Computed values

Task: estimate the PBEsol ΔSCF on r2SCAN+rVV10 geometries result for a C atom (in C4H10AlO; bonded to H, O and 2 C) of reacted AlMe2(OiPr) (split into C4H10AlO (on W) and CH3 (on W)) on bare W(110) (coverage 0.88 per nm²) (remark: not checked against measurements; other products may be lower).
Answer: core-level C 1s binding-energy shift (relative to C bonded to H, O and 2 C in gaseous AlMe2(OiPr), after adding the adsorbate-free surface's work function) -0.43 eV

Q: What does r2SCAN ΔSCF on r2SCAN+rVV10 geometries give for a C atom (in a molecule with no bond to the surface; bonded to 2 H, N and C) of intact adsorbed BuNH2 on α-cristobalite SiO₂(101) with 4.9 Q³ silanols/nm² (surface concentration Γ = 0.61 nm⁻²) (remark: not checked against measurements)?
A: The core-level C 1s binding-energy shift (relative to C bonded to 2 H, N and C in gaseous BuNH2) is 0.05 eV, the initial-state part of the C 1s shift (relative to C bonded to 2 H, N and C in gaseous BuNH2) is 0.81 eV and the final-state (screening) part of the C 1s shift (relative to C bonded to 2 H, N and C in gaseous BuNH2) is -0.76 eV.